First-principles data

formula; symmetry; case; method; remark; algebraically smallest eigenvalue of P_ij, the elastic dipole tensor, in the -1 charge state with E_F at the valence-band edge (positive if the crystal expands) [eV]; intermediate principal value of the elastic dipole tensor (positive = expansive) for charge state -1, Fermi level at the VBM [eV]; largest elastic dipole eigenvalue at charge -1, Fermi energy at the valence-band maximum (positive if the lattice expands) [eV]
orthorhombic hafnium oxide (HfO2); Pca2_1, No. 29; Sc at the Hf position neighboring Sr at the Hf position, lowest formation energy configuration for each q; DD-r2SCAN; not checked against measurements; 14.5; 20.1; 25.3